First-principles data

| Compound | Case | Functional | Remark | Result |
|---|---|---|---|---|
| SiF2 adsorbed on Si-terminated TaSi2(10-12) | - | rev-vdW-DF2 | - | smallest bond length between Si of the adsorbate and Ta of the surface 2.50 Å; nearest-neighbour distance from adsorbate Si to surface Si 2.67 Å; intramolecular F–Si bond length of the adsorbed species 1.61 Å |
| SiH4 adsorbed on bare θ-TaN(0001), ending in Ta | coverage 1.12 per nm², intact | r2SCAN+rVV10 | the surface is metastable, as it has a lower form; at best metastable, as a reacted form is lower in r2SCAN+rVV10 | shortest Si_ads–Ta_surf bond distance 2.56 Å; shortest H_ads–Ta_surf bond distance 1.87 Å; maximum change in Si–H bond length upon adsorption 0.240 Å |